DFT results

Formula, Space group, Theory, Result
RbLiP2O6, "Fdd2, orthorhombic", DFT-r2SCAN, nearest-neighbour bond length d(P–O) 1.48 Å; nearest-neighbour bond length d(Li–O) 1.88 Å; nearest-neighbour bond length d(Rb–O) 2.82 Å
trigonal FeGa2S4, -, DFT-HSE06, calculated direct band gap 1.90 eV
SrLaGa4, P6/mmm, DFT-r2SCAN, shear modulus 46.3 GPa; Young's modulus E 110 GPa; Poisson ratio (ν) 0.19; D_calc 5.64 g cm⁻³; modulus of hydrostatic compression 56.8 GPa; universal anisotropy index (5G_V/GR + KV/KR − 6) 0.34
K2(O2)Cl2, P-3m1, r²SCAN+rVV10, valence-band hole effective mass within the ab plane 3.7 mₑ; hole mass parallel to the c-axis 5.3 mₑ
Fr2VOF4·H2O, "C2/c, monoclinic", r²SCAN+U, VB1–VB2 splitting in the spin channel of the VBM 0.00 eV; absolute energy difference between the majority- and minority-spin VBMs 2.52 eV
Mg5Al2Sb6, "Pbam, orthorhombic", r²SCAN+rVV10, density of states at the Fermi level 0.080 per eV per atom
In4GeS4, "Pa-3, cubic", DFT-r2SCAN, 11 component of the elastic stiffness tensor in Voigt notation 50.8 GPa; 12 component of the elastic stiffness tensor in Voigt notation 23.8 GPa; 44 component of the elastic stiffness tensor in Voigt notation 24.8 GPa
C8H18Cl3O5Pr, "P-1, triclinic", r²SCAN+rVV10 shifted to the HSE06 gap, "refractive index (589 nm, 35° from c) 1.65; principal refractive index at 589 nm (12° from a) 1.66; refractive index n at 39° from [010] (λ = 589 nm) 1.68"